* Li2SiO3 [C2221]: r2SCAN, under hydrostatic pressure bulk modulus under hydrostatic pressure 87 GPa